Computed values

Si(100)-(2×1), with one H on each dimer atom, etch step (*Si)2(*SiH)GeF + HF(g) + H2O(g) → (*Si)(*SiH)GeF2 + *SiH + H2O(g) (HF breaking the Ge-Si back bond, with H2O as the proton's relay; Ge in place of the reacting Si atom), 1.18 nm² cell | transition-state theory on r2SCAN+rVV10 (remark: this method missed its lab check on barriers) | lg(k/s⁻¹) at 25 °C, reactant already adsorbed -16.5 | lg(k/s⁻¹) at 250 °C, reactant already adsorbed -4.4 | lg(k/s⁻¹) at 600 °C, reactant already adsorbed 2.1